First-principles data

Calculations on Ra$_{2}$ZnAs$_{2}$ (Ibam) with HSE06 yield a computed band gap of 1.24 eV. Calculations on MgSiCl (P-3m1) with r2SCAN+rVV10 yield a mass per unit volume of 2.03 g/cm3 and an atomisation energy per atom of 3.59 eV atom⁻¹.